At the r²SCAN level, Er3AlN in Pm-3m shows a density of 8.74 g/cm³, an energy above competing phases of -62 meV/atom and a states at Fermi level of 0.37 per eV per atom.
At the r²SCAN+U level, pyrochlore Y2Mn2O7 shows a density of 5.45 g/cm³ and an energy above competing phases of -53 meV/atom.
According to r²SCAN, B3 MgO has a density of 2.83 g/cm³, an energy above competing phases of 153 meV/atom and a cohesive energy of 5.11 eV/atom. In experiments on MgO (Fm-3m), the cohesive energy is 242 kcal/mol (heat of vaporization). In experiments on MgO (periclase, Fm-3m), the density is 3.58 g/cm³ (298 K).
At the r²SCAN+rVV10 level, Cd2GeSiAs4 in I-4 shows a density of 5.34 g/cm³, an energy above competing phases of 0 meV/atom and a cohesive energy of 3.13 eV/atom.
At the r²SCAN+D4 level, Th(HF)(HNO3)15(XeF2)14(NO3)XeF3 in Cm shows a density of 3.42 g/cm³ and an energy above competing phases of 155 meV/atom.
According to r²SCAN+rVV10, RbAuBi2 in Cmcm has a density of 8.38 g/cm³, an energy above competing phases of 105 meV/atom, a cohesive energy of 2.62 eV/atom and a states at Fermi level of 0.43 per eV per atom.
At the r²SCAN+rVV10 level, PbMgCdO4 in P4122 shows a density of 7.29 g/cm³, an energy above competing phases of 7 meV/atom and a cohesive energy of 4.22 eV/atom.
According to r²SCAN, Ba3LaO4 in R-3m has a density of 6.29 g/cm³, an energy above competing phases of 42 meV/atom and a states at Fermi level of 0.23 per eV per atom.
At the r²SCAN+rVV10 level, InGeSe in R-3m shows a density of 5.41 g/cm³, an energy above competing phases of 6 meV/atom and a cohesive energy of 3.57 eV/atom.
According to r²SCAN, AgHg2InSe4 in Cm has a density of 6.78 g/cm³, an energy above competing phases of 21 meV/atom and a cohesive energy of 2.42 eV/atom.
According to r²SCAN+rVV10, ScIn3S6 in R-3 has a density of 4.44 g/cm³, an energy above competing phases of 20 meV/atom and a cohesive energy of 4.17 eV/atom.
According to r²SCAN, ErPdSb in F-43m has a density of 9.49 g/cm³ and an energy above competing phases of -165 meV/atom.
According to rev-vdW-DF2, Bi2TeS2 in R3m has a density of 7.04 g/cm³ and an energy above competing phases of 12 meV/atom.
At the r²SCAN level, Fe31Pd32Cu in I4/mmm shows a density of 9.85 g/cm³, an energy above competing phases of 11 meV/atom, a cohesive energy of 4.49 eV/atom and a states at Fermi level of 0.56 per eV per atom.
According to r²SCAN, EuH in Fm-3m has a density of 7.19 g/cm³, an energy above competing phases of 39 meV/atom, a cohesive energy of 2.76 eV/atom and a states at Fermi level of 0.47 per eV per atom.
According to r²SCAN+U, CaMnSnO4 in Pmc2_1 has a density of 5.48 g/cm³ and an energy above competing phases of 25 meV/atom.